First-principles data

Task: estimate the rev-vdW-DF2 result for bis(1-dimethylamino-2-methyl-2-propoxo)tin adsorbed on bare Cu(111) (coverage 0.67 per nm², intact) (remark: partly dissociated, with a bond stretched by over 18%).
Answer: shortest adsorbate–surface Sn–Cu distance 2.54 angstrom